A neutral O interstitial in In2AlP2As (Cm) (36-atom cell) was studied in r2SCAN50+SOC, where its computed largest energy gap near the Fermi level equals 3.924 eV and its computed HOMO-LUMO gap equals 3.924 eV.
Within hybrid DFT (HSE06), a potassium-for-strontium substitution (KSr) in BaSrBiAt (R3m) (1 in 7) is found to have a computed largest energy gap near the Fermi level of 1.037 eV, a net magnetic moment of the simulation cell (spin only) of 1 μ_B and a largest local magnetic moment (spin contribution) of 0.102 μ_B.
Within DFT-LDA, the (100) facet of cesium copper fluoride (CsCuF$_{3}$) (P4/mbm) (6.4 Å film) (remark: doubtful) is found to have a WF of 5.87 eV.
Within GAM, the (10-10) surface of CrRh2 (P63/mmc) (9.2 Å film) (remark: doubtful) is found to have a WF of 4.39 eV.
Within DFT (PBEsol), the (11$\bar{2}$0) facet of indium copper cobalt antimonide (In$_{3}$Cu$_{2}$Co$_{2}$Sb$_{3}$) (P3m1) (4.1 Å film) is found to have an average DOS within approximately ±0.2 eV of the Fermi level of 0.759 states/eV per atom.
Within optPBE-vdW, a neutral lithium interstitial defect (Li$_{\mathrm{i}}$) in yttrium uranium oxide (YUO$_{4}$) (I4$_{1}$/amd) (24-atom cell, from the pure elements) (remark: doubtful: it includes the strain energy of another functional's geometry) is found to have a defect formation energy of 0.16 eV.
Within DFT-LDA, a neutral F interstitial in Ga5AlAsSb5 (Pm) (24-atom cell, from the pure elements) (remark: doubtful: it includes the strain energy of another functional's geometry) is found to have a defect formation energy of -2.60 eV.
The (110) facet of Co-Ni-Cu compound CoNiCu (P4mm) (5.2 Å film) was studied in optB88-vdW, where its computed bandgap equals 0.00 eV.
The (010) surface of Ag2MnCr2S6 (C2/m) (15.4 Å film) was studied in DFT-LDA, where its electron affinity (EA) equals 5.08 eV.
An arsenic-for-bismuth substitution (AsBi) in hexagonal potassium bismuthide (P6$_{3}$/mmc) (1 in 6) was studied in hybrid DFT (HSE06), where its computed largest energy gap near the Fermi level equals 0.496 eV and its computed HOMO-LUMO gap equals 0.496 eV.
Within TM, a (0001) film of HfPd3 (about 12 Å thick, with Pt for the outermost Pd) is found to have an average DOS within approximately ±0.2 eV of the Fermi level of 0.260 states/eV per atom.
Within DFT (PBEsol), lithium silver oxide (Li$_{3}$AgO$_{4}$) (Pmmm) is found to have an average DOS within approximately ±0.4 eV of the Fermi level of 0.216 states/eV per atom and a maximum zone-centre vibrational frequency of the computational cell of 827.6 cm⁻¹.
Within DFT (r2SCAN), Ba2SnGeO6 (P21) is found to have a density of 5.256 g/cc, an average distance from each atom to its closest neighbor of 1.999 angstrom, an a-axis length of 4.296 angstrom, a lattice constant b of 13.63 angstrom, a c of 6.066 angstrom and a lattice parameter β (conventional cell) of 90.33 degrees.
Neutral carbon on the nitrogen site (CN) in Hf$_{3}$TiC$_{2}$N$_{2}$ (P4/mmm) (32-atom cell, from the pure elements) was studied in DFT (r2SCAN), where its defect formation energy equals 1.52 eV.
Within DFT (r2SCAN), the (100) surface of LaAu3Al3 (Pmmn) (8.8 Å film) is found to have an average DOS within approximately ±0.2 eV of the Fermi level of 0.432 states/eV per atom.
Within PET-OMat-S (machine-learned potential), Be substituting for Si (site 3 of 3) in BaSi2 (Pnma) (1 in 16) is found to have a substitutional energy of 1.79 eV.
Within hybrid DFT (HSE06), strontium lanthanum copper arsenide (SrLaCu$_{2}$As$_{2}$) (P$\bar{3}$m1) is found to have an average DOS within approximately ±0.2 eV of the Fermi level of 0.287 states/eV per atom.
Within DFT (r2SCAN), Co substituting for Si (4-fold site) in Pt2Si3 (P63/mmc) (1 in 18) is found to have a substitutional energy of 1.24 eV.
WMoS$_{2}$Te$_{2}$ (Pm) was studied in r2SCAN+D3(BJ), where its avg. interlayer spacing equals 6.579 angstrom.
A nanosheet of HfSn$_{4}$SSe$_{9}$ (Cm) (1 layer) was studied in rVV10 (remark: doubtful), where its electron affinity (EA) equals 5.76 eV.
Within rev-vdW-DF2, Ca substituting for Sr in BaSrRhGe (R3m) (1 in 7) is found to have an average DOS within approximately ±0.4 eV of the Fermi level of 0.905 states/eV per atom.
Within DFT (r2SCAN), Be substituting for Ge (site 1 of 2) in Pt2Ge (P31m) (1 in 9) is found to have an average DOS within approximately ±0.4 eV of the Fermi level of 0.312 states/eV per atom.
A gold-for-iron substitution (AuFe) in CsCl-type iron monosilicide (1 in 16) was studied in DFT (r2SCAN) (remark: doubtful), where its a-axis length equals 2.767 angstrom, its average distance from the dopant site to its 8 nearest neighbors equals 2.535 angstrom and its lattice volume change on a per-atom basis equals 4.438 %.
Experimentally, Al0.25Ga0.75N (alloy, amorphous) has an optical gap of 4.1 eV (film, from transmission cutoff near 300 nm, UV-visible transmission). Within r2SCAN+rVV10, a neutral vacancy on the gallium sublattice (VGa) (site 1 of 2) in gallium aluminum nitride (Ga$_{3}$AlN$_{4}$) (Pmm2) (32-atom cell) is found to have a computed largest energy gap near the Fermi level of 1.597 eV and a computed HOMO-LUMO gap of 0.622 eV.
Ca substituting for Ti in LiNbO3-type MgTiO3 (R3c) (1 in 8) was studied in DFT (PBEsol), where its net magnetic moment of the simulation cell (spin only) equals 2 μ_B and its largest local magnetic moment (spin contribution) equals 0.444 μ_B.
AgNiPd3Sn (R3m) was studied in DFT (r2SCAN), where its ΔE$_{f}$ equals -0.04 eV/atom.
The (101) facet of Nb-Au compound Nb$_{8}$Au (I4/mmm) (12.7 Å film) was studied in DFT (r2SCAN), where its WF equals 3.62 eV.
Sr2Sc2O5 (C2/m) was studied in hybrid DFT (HSE06), where its a-axis length equals 11.53 angstrom, its lattice constant b equals 4.125 angstrom and its c equals 6.098 angstrom.
Neutral mercury on the tellurium site (HgTe) (site 3 of 3) in Hg$_{7}$STe$_{6}$ (I$\bar{4}$m2) (28-atom cell) was studied in DFT (PBEsol) (remark: doubtful: the moment doesn't fit the electron count, so bands are partly filled on this k-mesh), where its net magnetic moment of the simulation cell (spin only) equals 0.760 μ_B and its largest local magnetic moment (spin contribution) equals 0.049 μ_B.
The (110) facet of rhodium zinc germanide (Rh$_{2}$ZnGe) (Fm$\bar{3}$m) (10.6 Å film) was studied in HSE12s, where its computed bandgap equals 0.00 eV.
Within PET-OMat-S (machine-learned potential), a neutral vacancy on the nitrogen sublattice (VN) (next to 3 Sc and 1 Sn) in scandium zinc tin nitride (Sc$_{2}$ZnSnN$_{4}$) (Pm) (32-atom cell, from the pure elements) is found to have a defect formation energy of 2.40 eV.
Within rMS-RPBEl, a neutral Ca-on-W antisite in CaW2B6 (Immm) (27-atom cell, from the pure elements) (remark: doubtful: it includes the strain energy of another functional's geometry) is found to have a defect formation energy of 4.21 eV.